DFT-PBEsol gives Y2ScInN4 in Pmm2 a volume of 13.1 Å³/atom.
PET-OMat-S (machine-learned potential) gives PuIn3 in P4/mmm (remark: not the ground state) a volume of 25.4 Å³/atom.
vdW-DF2 predicts that Nb2CSe2 in R-3m (remark: doubtful: it includes the strain energy of another functional's geometry) has a formation energy of -0.71 eV/atom.
MACE-MPA-0+D3(BJ) (machine-learned potential) predicts that CaTe2O5 in C2/c has a bulk modulus of 45 GPa.